1. bcc sulphur hexafluoride (Im-3m): HSE06+D3 calculated Eg 9.32 eV
2. orthorhombic Hf4N (Cmmm), lattice parameters set to Ti4N values: HISS calculated Eg 0.00 eV
3. ZnSiO3 (R3c): DD-RSH-CAM+SOC calculated Eg 7.70 eV
4. tetragonal Pb2Fe2OS2F2 (I4/mmm), -2% equibiaxial strain in (001): HISS (remark: doubtful) calculated Eg 2.34 eV
5. rhombohedral GeBiTe3 (R-3), lattice parameters set to SiBiTe3 values: DD-r²SCANH calculated Eg 0.97 eV
6. trigonal NaLiSnF6 (P312): HSE06 calculated Eg 7.75 eV
7. BeS (P-3m1): PBEsol+D3(BJ) calculated Eg 3.23 eV [measured: BeS (F-43m): band gap 5.5 eV]
8. tetragonal LiAgB2S4 (I-4): r2SCAN calculated Eg 2.37 eV